Simulation summary

Mg5Rh4Ga2 (space group P-1) by LDA → calculated band gap 0.0 eV